Compound & Case & Theory & Remark & Result \\
\hline
perovskite (BaTiO$_3$)_8 containing 2 Ba-site Y and 2 Ti-site Al & one quasi-random cell, stress-free, space group Cm & r2SCAN+rVV10 & not checked against measurements & mean Al–X distance (X = bonded atom) 1.957 angstrom; min. Al bond length 1.928 angstrom; effective number of nearest neighbors around Al 5.9; maximum atomic displacement of Al relative to its ideal position 0.10 angstrom; maximum atomic displacement of O relative to its ideal position 0.17 angstrom \\
F penetration into Ir(111) & the most weakly bound atom of an adsorbed layer of 10.3 F atoms/nm² (6 per cell), with the others left on the surface, from its most stable site on the surface to that 2.15 to 4.3 Å deep & RPBE + harmonic transition-state theory on rescaled rev-vdW-DF2 geometries and vibrations & not checked against measurements; rough, as the saddle is mainly a motion of other atoms; the saddle leads to a state with a displaced host atom & log₁₀(k/s⁻¹) at 200 °C -53.0; log₁₀(k/s⁻¹) at 300 °C -41.6; log₁₀(k/s⁻¹) at 400 °C -33.5 \\
transition state for diffusion of B into the Si/Ti-terminated C54-TiSi2(131) surface & axes a < b < c, 1.4 B atoms/nm², between its most stable site up to 2.15 Å deep and that 2.15 to 4.3 Å deep & rev-vdW-DF2 & the saddle leads to a state with a displaced host atom & B height above the topmost atoms of the clean surface -2.83 angstrom; nearest-neighbor B–Si distance 2.05 angstrom; nearest-neighbor B–Ti distance 2.37 angstrom; partial charge on B from Bader analysis -1.37 e \\
non-crystalline In-Ga oxide of metal composition In:Ga = 1:5 & O atom (bonded to 1 In and 2 Ga at 1.91 to 2.14 Å), defect-free, quenched sample 8 & r2SCAN with semicore states & such values missed their lab check; a learned potential made the glass & electric quadrupole coupling constant C_Q of the O-17 nucleus 5.97 MHz \\
a-TiO$_2$ & one triplet O2 molecule, at one cell's lowest site, centred 1.81 Å from the nearest atom of the undisturbed glass, closest contact O to O 2.44 Å, at rest & r2SCAN+rVV10 & a learned potential made the glass; bonds of the glass change; the search can miss sites where the gas takes an electron or reacts & QTAIM charge of the molecule -0.04 e; fraction of the free-molecule spin retained on the molecule 0.97; internuclear distance of the molecule's bond 1.221 angstrom; maximum host-atom displacement 0.95 angstrom; deformation energy of the glass 0.43 eV \\
non-crystalline In-Ga oxide of metal composition In:Ga = 1:1 & O atom (bonded to 1 In and 2 Ga; 3.61 Å from the defect) at interstitial H (charge -1; as a hydroxyl; nearest metals Ga at 2.3 Å, Ga at 2.5 Å, In at 2.5 Å, In at 3.2 Å and In at 3.2 Å) & DFT-r2SCAN & such values missed their lab check; a learned potential made the glass; metals trap two of the electrons, and in HSE06 such forms are almost never as stable as charge +1; includes a lasting rearrangement of the glass & electric quadrupole coupling constant C_Q of the O-17 nucleus 5.39 MHz; EFG asymmetry parameter η 0.29 \\
bare Ta(110) & surface Ta atom (bonded to H and 10 Ta; level with the adsorbate-free surface's top heavy atom; one of 2 alike) beside reacted OH (split into O (on Ta) and H (on Ta)), coverage 0.81 per nm² & r2SCAN ΔSCF on r2SCAN+rVV10 geometries & other products may be lower & BE(Ta 4f7/2) relative to the Fermi edge with single-line experimental calibration 22.01 eV; Ta 4f7/2 CLS relative to the substrate component 0.45 eV; Ta 4f7/2 initial-state shift vs. the substrate line 0.56 eV; screening component of the substrate-referenced tantalum 4f7/2 binding-energy shift -0.11 eV \\
amorphous 1:4:1 indium-gallium-zinc oxide & Ga atom (bonded to 5 O at 1.85 to 2.11 Å), defect-free, quenched sample 5 & r2SCAN with semicore states & such values missed their lab check; a learned potential made the glass & ⁷¹Ga quadrupolar coupling constant C_Q 14.7 MHz \\
cell of 16 CaO formula units in the NaCl structure with 2 Mg substituting for Ca & one quasi-random cell, stress-free, space group Fmmm, pseudocubic axes a ≤ b ≤ c, single domain at 0 K and fixed strain & DFT-PBEsol & the same calculation in r2SCAN+rVV10 missed its lab check & isotropic average of the static dielectric tensor 18.1; static dielectric constant ε$_0$ in the a direction 18.0; static relative permittivity along the b axis 18.1; static relative permittivity along the c axis 18.1 \\
bare AlN(10-10) & ordered monolayer of the carboxylic acid C8H8O2 (R-COOH → RCOO* + H*, R = benzyl, H* on a surface anion), 2.59 molecules per nm², 2 per cell & BEEF-vdW on rev-vdW-DF2 geometries & this kind of calculation missed its lab check; such changes were mostly too negative & change in work function after coating, taken as the vacuum-level step with band bending neglected -1.34 eV \\
Cl-covered In$_{0.5}$Ga$_{0.5}$As(110) at a coverage of 2.7 Cl atoms/nm², starting from the clean surface & reaction HCl(g) → Cl(surface) + 1/2 H2(g), 1.46 nm² cell & rev-vdW-DF2//r2SCAN+rVV10 & r2SCAN+rVV10 missed its lab check on metals; a rebuilt layer, which a real surface needn't reach; the alloy is an ordered stand-in & average reaction energy from zero to this coverage -0.97 eV \\
reconstructed amorphous SiO$_2$ with free OH, plus 5.5 HF per nm² & recoil ejection of OSiF2(OH) from the surface, kick along the outward normal to the group OSiF2(OH) as a whole, which has 1 O-Si bond to the surface and whose O lies 2.54 Å below the highest atom, 1.45 nm² cell at 0 K & HSE06 on r2SCAN geometries & not checked against measurements; a learned potential made the glass & single-point removal energy of neutral OSiF$_2$(OH) with no geometry optimization 7.45 eV \\